{"compound": "amorphous Ge4Sb3Te3", "method": "r2SCAN+rVV10", "remark": "a learned potential made the glass", "dens. [g/cm3]": 5.711, "E-modulus [GPa]": 35.9, "mean coordination number": 3.20, "mean bond length ⟨d⟩ [Å]": 2.703, "ΔE_form [eV atom⁻¹]": 0.100}
{"compound": "amorphous hafnium zirconium yttrium titanium oxide (Hf0.51Zr0.29Y0.12Ti0.08O1.94)", "method": "r2SCAN+rVV10", "remark": "a learned potential made the glass", "dens. [g/cm3]": 7.401, "E-modulus [GPa]": 136, "⟨CN_cation⟩": 6.40, "mean bond length ⟨d⟩ [Å]": 2.129, "ΔE_form [eV atom⁻¹]": -3.69}
{"compound": "amorphous tin gallium indium zinc oxide (Sn0.61Ga0.19In0.12Zn0.08O1.765)", "method": "r2SCAN", "remark": "a learned potential made the glass", "static dielectric constant": 15.3}
{"compound": "amorphous SiAlON (33.6 at.% Si, 6.9 at.% Al, 23.2 at.% O and 36.3 at.% N)", "method": "r2SCAN+rVV10", "remark": "a learned potential made the glass", "dens. [g/cm3]": 2.844, "E-modulus [GPa]": 179, "⟨CN_cation⟩": 4.00, "mean bond length ⟨d⟩ [Å]": 1.729, "ΔE_form [eV atom⁻¹]": -1.75}
{"compound": "amorphous aluminum barium oxide (Al0.53Ba0.47O1.265)", "method": "r2SCAN+rVV10", "remark": "a learned potential made the glass", "dens. [g/cm3]": 4.350, "E-modulus [GPa]": 63.4, "⟨CN_cation⟩": 5.28, "mean bond length ⟨d⟩ [Å]": 2.359, "ΔE_form [eV atom⁻¹]": -3.20}
{"compound": "amorphous Ge14Se58S28", "method": "r2SCAN with HSE06's shift", "remark": "a learned potential made the glass; this method failed a lab check: Tauc gap, between like materials", "theoretical Tauc band gap [eV]": 1.92}
{"compound": "amorphous Se-S-Sn (21 at.% S and 8 at.% Sn, balance Se)", "method": "r2SCAN with HSE06's shift", "remark": "a learned potential made the glass; this method failed a lab check: Tauc gap, between like materials", "theoretical Tauc band gap [eV]": 1.44}
{"compound": "amorphous Te-Ge-Se (21 at.% Ge and 5 at.% Se, balance Te)", "method": "r2SCAN with HSE06's shift", "remark": "a learned potential made the glass", "refractive index n at λ = 1550 nm": 4.498}
{"compound": "amorphous Zr38La34Hf28 oxynitride with 27% N", "method": "r2SCAN+rVV10", "remark": "a learned potential made the glass", "dens. [g/cm3]": 6.880, "E-modulus [GPa]": 121, "⟨CN_cation⟩": 6.18, "mean bond length ⟨d⟩ [Å]": 2.269, "ΔE_form [eV atom⁻¹]": -3.13}
{"compound": "amorphous hafnium aluminum yttrium oxide (Hf0.71Al0.24Y0.05O1.855)", "method": "r2SCAN", "remark": "a learned potential made the glass", "static dielectric constant": 17.8}
{"compound": "amorphous Se-Sb-Ge-Te (28 at.% Sb, 27 at.% Ge and 6 at.% Te, balance Se)", "method": "r2SCAN", "remark": "a learned potential made the glass", "static dielectric constant": 29.0}
{"compound": "amorphous aluminum yttrium hafnium oxide (Al0.63Y0.24Hf0.13O1.565)", "method": "r2SCAN", "remark": "a learned potential made the glass", "static dielectric constant": 12.6}
{"compound": "amorphous La61Hf39 oxynitride with 28% N", "method": "r2SCAN+rVV10", "remark": "a learned potential made the glass", "dens. [g/cm3]": 7.436, "E-modulus [GPa]": 95.0, "⟨CN_cation⟩": 6.09, "mean bond length ⟨d⟩ [Å]": 2.361, "ΔE_form [eV atom⁻¹]": -3.10}
{"compound": "amorphous Hf57Al26La17 oxynitride with 29% N", "method": "r2SCAN+rVV10", "remark": "a learned potential made the glass", "dens. [g/cm3]": 7.758, "E-modulus [GPa]": 136, "⟨CN_cation⟩": 5.76, "mean bond length ⟨d⟩ [Å]": 2.156, "ΔE_form [eV atom⁻¹]": -2.99}
{"compound": "amorphous Te-Si-Se (12 at.% Si and 8 at.% Se, balance Te)", "method": "r2SCAN with HSE06's shift", "remark": "a learned potential made the glass; this method failed a lab check: Tauc gap, between like materials", "theoretical Tauc band gap [eV]": 0.672}
{"compound": "amorphous Co44Fe44P12", "method": "r2SCAN", "remark": "a learned potential made the glass", "dens. [g/cm3]": 7.819, "mean coordination number": 12.4, "mean bond length ⟨d⟩ [Å]": 2.545, "ΔE_form [eV atom⁻¹]": -0.0548}
{"compound": "amorphous hafnium aluminum silicon oxide (Hf0.71Al0.17Si0.12O1.915)", "method": "r2SCAN", "remark": "a learned potential made the glass", "static dielectric constant": 15.6}
{"compound": "amorphous aluminum hafnium tungsten niobium oxide (Al0.27Hf0.26W0.24Nb0.23O2.22)", "method": "r2SCAN with HSE06's shift", "remark": "a learned potential made the glass", "theoretical Tauc band gap [eV]": 4.25, "refractive index n at λ = 633 nm": 1.927}
{"compound": "amorphous Sn63Ga32Zn5 oxide", "method": "r2SCAN", "remark": "a learned potential made the glass", "static dielectric constant": 14.0}
{"compound": "amorphous Si69Al20Zr11 oxynitride with 31% N", "method": "r2SCAN+rVV10", "remark": "a learned potential made the glass", "dens. [g/cm3]": 3.071, "E-modulus [GPa]": 132, "⟨CN_cation⟩": 4.23, "mean bond length ⟨d⟩ [Å]": 1.769, "ΔE_form [eV atom⁻¹]": -2.41}
{"compound": "amorphous silicon zinc boron oxide (Si0.54Zn0.34B0.12O1.6)", "method": "r2SCAN with HSE06's shift", "remark": "a learned potential made the glass", "theoretical Tauc band gap [eV]": 4.71, "refractive index n at λ = 633 nm": 1.605}
{"compound": "amorphous Te-As-Ge-Se (27 at.% As, 18 at.% Ge and 9.9 at.% Se, balance Te)", "method": "a learned potential", "dens. [g/cm3]": 5.018, "atomic number density ρ_0 [atoms/nm³]": 30.63, "mean coordination number": 2.69}
{"compound": "amorphous SiN0.515 (mass density 2.551 g cm⁻³)", "method": "r2SCAN+rVV10", "remark": "a learned potential made the glass", "E-modulus [GPa]": 165, "mean coordination number": 3.65, "mean bond length ⟨d⟩ [Å]": 2.029, "ΔE_form [eV atom⁻¹]": -0.470, "P [GPa]": -2.3}
{"compound": "amorphous Ti38Zr34Ta28 oxide", "method": "r2SCAN+rVV10", "remark": "a learned potential made the glass", "dens. [g/cm3]": 5.689, "E-modulus [GPa]": 109, "⟨CN_cation⟩": 5.98, "mean bond length ⟨d⟩ [Å]": 2.024, "ΔE_form [eV atom⁻¹]": -3.32}
{"compound": "amorphous La58Ti8Te34 oxide", "method": "r2SCAN+rVV10", "remark": "a learned potential made the glass", "dens. [g/cm3]": 5.805, "E-modulus [GPa]": 60.1, "⟨CN_cation⟩": 5.83, "mean bond length ⟨d⟩ [Å]": 2.332, "ΔE_form [eV atom⁻¹]": -2.80}
{"compound": "amorphous Se-Sn (14 at.% Sn, balance Se)", "method": "r2SCAN", "remark": "a learned potential made the glass", "static dielectric constant": 10.5}
{"compound": "amorphous titanium aluminum oxide (Ti0.65Al0.35O1.825)", "method": "r2SCAN", "remark": "a learned potential made the glass", "static dielectric constant": 19.9}
{"compound": "amorphous SiBON (24.4 at.% Si, 16.2 at.% B, 32.1 at.% O and 27.3 at.% N)", "method": "r2SCAN with HSE06's shift", "remark": "a learned potential made the glass", "theoretical Tauc band gap [eV]": 5.02, "refractive index n at λ = 633 nm": 1.676}
{"compound": "amorphous Ga-Ge-O (cation ratio Ga:Ge = 95:5)", "method": "r2SCAN+rVV10", "remark": "a learned potential made the glass", "dens. [g/cm3]": 5.206, "E-modulus [GPa]": 115, "⟨CN_cation⟩": 4.62, "mean bond length ⟨d⟩ [Å]": 1.892, "ΔE_form [eV atom⁻¹]": -1.98}
{"compound": "amorphous HfSiZrON (19.6 at.% Hf, 14.8 at.% Si, 2.6 at.% Zr, 41.6 at.% O and 21.5 at.% N)", "method": "r2SCAN", "remark": "a learned potential made the glass", "static dielectric constant": 15.0}
{"compound": "amorphous Si57Al43 oxide", "method": "r2SCAN", "remark": "a learned potential made the glass", "static dielectric constant": 5.32}
{"compound": "amorphous Ni70Mg22Si8", "method": "r2SCAN", "remark": "a learned potential made the glass", "dens. [g/cm3]": 6.621, "mean coordination number": 12.2, "mean bond length ⟨d⟩ [Å]": 2.575, "ΔE_form [eV atom⁻¹]": -0.0996}